Computed values

[HSE06 on r²SCAN geometries] amorphous In-Ga-Zn oxide (In:Ga:Zn = 10:1:1), In atom (bonded to 5 O; to 6 O without the defect; 2.17 Å from the defect) at an O vacancy (charge 0; the missing O was bonded to 3 In; nearest metals In at 2.1 Å, In at 2.2 Å, In at 2.8 Å, In at 3.6 Å and In at 3.6 Å) (remark: such values missed their lab check, which had only other elements; a learned potential made the glass; it may ionize in a larger cell; includes a lasting rearrangement of the glass): quadrupole coupling C_Q of ¹¹⁵In = 265 MHz
[DFT-HSE06] interstitial O near the interface of HfO2 on Si(001), 0.7 Å into the Si from interface 1, the upper (001) face of Si against HfO2, bonded to 2 Hf + 1 Si at charge 0, bonded to 3 Hf at charge -2 (remark: one site in one model; the defect moves or rebonds away from this site): net spin moment (charge state 0) = 0.00 μB, length of the O atom's shortest bond, to Si (charge state 0) = 1.628 Å, intrinsic atomic orbital (IAO) charge of the O atom (charge state 0) = -0.86 e
[BEEF-vdW on rescaled rev-vdW-DF2 geometries] Si-terminated NiSi2(111) with subsurface interstitial S, 2.0 sulfur atoms per nm², in the most stable of the sites lying up to 2.58 Å under the surface (remark: the same calculation in rev-vdW-DF2 missed its lab check on pure metals; a host atom moved far off its site; metastable, as a structure with a displaced host atom lies lower): absorption energy (S taken from gaseous H2S minus H2, negative if exothermic) = 2.90 eV, energy relative to S on the surface = 3.77 eV
[rev-vdW-DF2] pristine (111) facet of Pt, ordered monolayer of the sulfonic acid C12H26O3S (R-SO3H → RSO3* + ½ H2, R = dodecyl) (remark: this kind of calculation missed its lab check; at one density or more, includes a rearrangement of the surface): packing density with the lowest energy per molecule (out of 3.75, 4.28 and 5) = 3.75 molecules/nm²
[HISS] interstitial-type Ga defect near the boundary of non-crystalline HfO2 on non-crystalline InGaZn4O7, 6.8 Å into the amorphous InGaZn4O7 from interface 1, bonded to 5 O at charge +3, Fermi level at the VBM of amorphous InGaZn4O7, against α-Ga (remark: one site in one model; includes a wider rearrangement of the stack; the defect moves or rebonds away from this site; not converged with the cell's size; a hybrid's energy for a metal is a doubtful reference; not checked against measurements): formation energy (charge +3) = -9.65 eV
[HSE06 on r²SCAN geometries] hexagonal silicon carbide (No. 186), scandium on the silicon sublattice at the Si core of a vacancy-type Frank partial, polytype 4H, Burgers vector b = 1/4[0001], line sense ⟨11-20⟩, fault lying in (0001), best core structure located, defects 12.3 Å apart along the core (remark: not checked against measurements): most stable charge state (at the core, Fermi level at mid-gap) = 0.00 e, most stable charge state (in the bulk, Fermi level at mid-gap) = -1 e, transition level above the bulk valence band (+1/0, at the core) = 1.31 eV, transition level above the bulk valence band (0/-1, at the core) = 1.86 eV, transition level above the bulk valence band (0/-1, in the bulk) = 0.45 eV
[RPBE//rev-vdW-DF2] reaction TiBr4* + H* → TiBr3* + HBr* on Al-terminated γ-TiAl(110) precovered with 8.8 H per nm², lateral cell area: 1.37 nm² (remark: the layer rearranges into a higher form than its reference, and a lower one may exist; the path's real top is probably higher; only an estimate, as no saddle converged; the clean surface's value is doubtful): energy of the transition state less that on the clean surface, both relative to the gas = 0.60 eV
[binary-encounter-Bethe (BEB) theory on G0W0 levels//ωB97X-D3(BJ)] gaseous Si(OH)(OMe)2, name: hydroxodimethoxosilicon (remark: this method missed its lab check): peak total electron-impact ionization cross section = 14.4 Å²